Calculated properties

According to HSE06, In4Ga2P3As3 (P3m1) has a formation energy per atom of -0.36 eV per atom.

According to LAK, In2WO6 (P-31m) has a formation energy per atom of -2.10 eV per atom.

According to HSE06, Zr2Ru3Sn (P-3m1) has a formation energy per atom of -0.87 eV per atom.

According to r²SCAN, MgAgPdAu (Pmmm) has a formation energy per atom of -0.45 eV per atom.

At the r²SCAN level, YHfGa6 (P4/mmm) shows a formation energy per atom of -0.47 eV per atom.

According to HSE06, ordered ZnSe0.75Te0.25 (Cm) has a formation energy per atom of -0.79 eV per atom.

At the HSE06 level, Ta2Pd (P4/nmm) shows a formation energy per atom of -0.35 eV per atom.

According to rev-vdW-DF2, SrGa5 (P6/mmm) has a formation energy per atom of -0.30 eV per atom.

According to optB88-vdW, ordered In0.2Ga0.4Al0.4As (R3m) (remark: doubtful: it includes the strain energy of another functional's geometry) has a formation energy per atom of -0.41 eV per atom.

At the optB88-vdW level, Sc4NS3 (Cmmm) shows a formation energy per atom of -2.08 eV per atom.

According to r²SCAN, YTlGeI6 (P312) has a formation energy per atom of -1.15 eV per atom.

At the PET-OMat-S+D3(BJ) (machine-learned potential) level, ordered In0.6Al0.4As0.6P0.4 (R3m) shows a formation energy per atom of -0.26 eV per atom.